Computed values

PtRaCl6 (R-3m, #166) was studied in LDA, where its calculated energy gap equals 1.55 eV.